formula; symmetry; functional; remark; result
YCeBr6; C2/m; r2SCAN+rVV10; -; CBM effective mass 13.00 m0
ordered Mg0.5Zn0.5Te; Pna21; r2SCAN+rVV10; -; "B/G 2.60; longitudinal sound velocity v_L 3.80 km s⁻¹; transverse sound velocity 1.92 km s⁻¹; average elastic wave velocity v_m 2.15 km s⁻¹; T_D 204 K; lower limit of lattice thermal conductivity 0.43 W/(m K)"
C10H12Ag2N2O6S8; P21/c; r2SCAN+rVV10; -; "average Bader volume per Ag atom 20.1 Å³; average Bader volume per C atom 10.1 Å³; average Bader volume per O atom 14.0 Å³; average Bader volume per N atom 5.5 Å³; average Bader volume per H atom 5.9 Å³; average Bader volume per S atom 23.7 Å³"
WO2 (tungsten dioxide); P42/mnm; r2SCAN+U; -; "elastic stiffness constant C11 305 GPa; elastic stiffness constant C12 233 GPa; elastic stiffness constant C13 198 GPa; elastic stiffness constant C33 511 GPa; elastic stiffness constant C44 90.1 GPa; elastic stiffness constant C66 246 GPa"
ReSrO4F; C2/m; hybrid DFT (HSE06); -; "calculated minimum direct band gap 5.45 eV; calculated energy gap including spin-orbit interaction 5.37 eV; calculated minimum direct band gap with spin-orbit coupling 5.43 eV"
Y4GeSiS2; I-4m2; DFT (r2SCAN); -; DOS at the Fermi level 0.15 per eV per atom
TaCoTe2; P21/c; r2SCAN+rVV10; -; electronic density of states N(E_F) with SO coupling 0.21 per eV per atom
Al3Zr10Sb3; P-62m; DFT (r2SCAN); -; "Drude plasma energy ħΩ_p 2.42 eV; rms band velocity at the Fermi level 3.36 ×10⁵ m/s; product of resistivity and mean free path 29.3 ×10⁻¹⁶ Ω m²; plasma frequency along the direction where it is lowest 2.16 eV; highest plasma frequency ω_p in any direction 2.87 eV; electrical resistivity times electron mean free path (ρ·λ) for transport along the best axis 21.9 ×10⁻¹⁶ Ω m²"
Ti4C2AsSe; P-6m2; DFT (r2SCAN); metallic, and in good metals electrons carry most of the heat; "Wiedemann–Franz estimate of κ_e at T = 300 K 23 W/(m K); B/G 1.47; longitudinal sound velocity v_L 7.68 km s⁻¹; transverse sound velocity 4.59 km s⁻¹; average elastic wave velocity v_m 5.08 km s⁻¹; T_D 637 K; lower limit of lattice thermal conductivity 1.7 W/(m K)"
Cs2AuH5; I4mm; DFT (r2SCAN); -; "energy above the convex hull 8 meV per atom; E_coh 2.28 eV atom⁻¹; volumetric mass density 4.18 g/cm^3; ΔE_f with SOC -0.236 eV atom⁻¹"
K4O5N2; Ccce; hybrid DFT (HSE06); -; calculated band gap 1.48 eV
BiSr3S4; I4/mmm; r2SCAN+rVV10; -; "absorptive part of the interband relative permittivity at 0.5 eV 1.4; absorptive part of the interband relative permittivity at 0.75 eV 0.42; absorptive part of the interband relative permittivity at 1 eV 0.22; absorptive part of the interband relative permittivity at 1.25 eV 0.11; absorptive part of the interband relative permittivity at 1.5 eV 0.07; absorptive part of the interband relative permittivity at 2 eV 0.04"
Au2Rh2La3Ge4; Immm; DFT (r2SCAN); -; "N_5d(E_F) of La in states/(eV·La atom) 0.84; N_4f(E_F) of La in states/(eV·La atom) 0.093; N_4d(E_F) of Rh in states/(eV·Rh atom) 0.48; N_5d(E_F) of Au in states/(eV·Au atom) 0.085; N_4s(E_F) of Ge in states/(eV·Ge atom) 0.041; N_4p(E_F) of Ge in states/(eV·Ge atom) 0.34"
MnTiF6 (manganese hexafluorotitanate); R-3; r2SCAN+U; -; elastic stiffness constant C15 -5.5 GPa
Ca2LiNS; P4/mmm; DFT (r2SCAN); -; "electron DOS mass m_de 0.43 m0; conduction band effective density of states N_c at 300 K 7.1e+18 cm^-3; energy distance from the lowest conduction band to the next 1.08 eV; effective hole mass 0.93 m0; DOS effective mass m*_DOS (holes) 4.0 m0; valence band effective density of states N_v at 300 K 2e+20 cm^-3"
NiBa2H4; C2/c; DFT (r2SCAN); -; "energy above the convex hull 39 meV per atom; E_coh 3.09 eV atom⁻¹; volumetric mass density 4.52 g/cm^3"
IrZnCuO4; Imma; DFT (r2SCAN); -; volume per atom 11.1 Å³/atom
Y4N2Te3; P21/c; r2SCAN+rVV10 shifted to the HSE06 gap; -; "RI at 589 nm (vibration direction 3° from a) 2.84; refractive index at 589 nm approximately along c* 3.03; index of refraction along b at a wavelength of 589 nm 3.04"
Li2Rh; P6/mmm; DFT (r2SCAN); -; "ratio of absorption cross-section to particle volume for a small sphere suspended in water at wavelengths of 400 to 700 nm 11 μm²/μm³; ratio of absorption cross-section to particle volume for a small sphere suspended in water at wavelengths of 700 to 1350 nm 2.1 μm²/μm³"
GaCoEr; Pnma; DFT (r2SCAN); -; "elastic stiffness constant C11 141 GPa; elastic stiffness constant C12 42.0 GPa; elastic stiffness constant C13 54.9 GPa; elastic stiffness constant C22 185 GPa; elastic stiffness constant C23 67.3 GPa; elastic stiffness constant C33 121 GPa"
SnPdMg; Pnma; DFT (r2SCAN); -; "average Bader volume per Mg atom 7.1 Å³; average Bader volume per Pd atom 25.1 Å³; average Bader volume per Sn atom 28.3 Å³"
Cs2GeVF6; Fm-3m; r2SCAN+U; -; "shortest V–F bond length 2.12 Å; shortest Ge–F bond length 2.27 Å; shortest Cs–F bond length 3.10 Å"
Ti2Sr2O5; Pbam; r2SCAN+U; -; "Ti NQCC (absolute value) 15.0 MHz; highest NQR transition frequency for Ti 2.88 MHz"
Mn3GeC; I4/mcm; DFT (r2SCAN); metallic, and in good metals electrons carry most of the heat; "B/G 1.55; longitudinal sound velocity v_L 6.11 km s⁻¹; transverse sound velocity 3.60 km s⁻¹; average elastic wave velocity v_m 3.99 km s⁻¹; T_D 524 K; lower limit of lattice thermal conductivity 1.4 W/(m K)"
MnRbTe2; I-4m2; r2SCAN+rVV10; -; "Drude plasma energy ħΩ_p 2.26 eV; rms band velocity at the Fermi level 4.18 ×10⁵ m/s; product of resistivity and mean free path 42.4 ×10⁻¹⁶ Ω m²; plasma frequency along the direction where it is lowest 1.59 eV; highest plasma frequency ω_p in any direction 2.53 eV; electrical resistivity times electron mean free path (ρ·λ) for transport along the best axis 34.0 ×10⁻¹⁶ Ω m²"
ZnIr3Sc4; R-3m; DFT (r2SCAN); -; "absorptive part of the interband relative permittivity at 3 eV 8.1; absorptive part of the interband relative permittivity at 5 eV 14"
AuFeCl5; P-1; r2SCAN+U+rVV10; -; "number of 3d electrons per iron atom in filled states 5.9; occupied Fe 3d band centre relative to E_F -6.68 eV; number of 5d electrons per gold atom in filled states 9.3; occupied Au 5d band centre relative to E_F -3.78 eV; number of 3p electrons per chlorine atom in filled states 5.4; occupied Cl 3p band centre relative to E_F -3.12 eV"
Nd4GeO8; Pnma; DFT (r2SCAN); -; "electron DOS mass m_de 0.51 m0; conduction band effective density of states N_c at 300 K 9.2e+18 cm^-3; energy distance from the lowest conduction band to the next 0.21 eV; effective hole mass 2.3 m0; DOS effective mass m*_DOS (holes) 7.0 m0; valence band effective density of states N_v at 300 K 4.7e+20 cm^-3"
Ag2SiSe3; Cmc21; r2SCAN+rVV10; -; "energy above the convex hull 40 meV per atom; E_coh 3.50 eV atom⁻¹; volumetric mass density 5.50 g/cm^3"
Pt3Co; P4/mmm; DFT (r2SCAN); -; "unscreened Drude plasma frequency ħω_p 7.19 eV; lowest unscreened intraband plasma energy over electric-field directions 5.86 eV; plasmonic quality factor −ε_1/ε_2 at 633 nm 0.66; solar absorptivity of the opaque material 25 %; VLT (10 nm film) 17 %; bandwidth of hyperbolic dispersion 0.00 eV"
RhNbTa14; Cmmm; DFT (r2SCAN); -; "absorptive part of the interband relative permittivity at 3 eV 15; absorptive part of the interband relative permittivity at 5 eV 14"
SnZnSm; P63/mmc; DFT (r2SCAN); -; "number of 5d electrons per samarium atom in filled states 2.4; occupied Sm 5d band centre relative to E_F -2.36 eV; number of 3d electrons per zinc atom in filled states 9.9; occupied Zn 3d band centre relative to E_F -7.79 eV; number of 5s electrons per tin atom in filled states 1.4; occupied Sn 5s band centre relative to E_F -7.88 eV"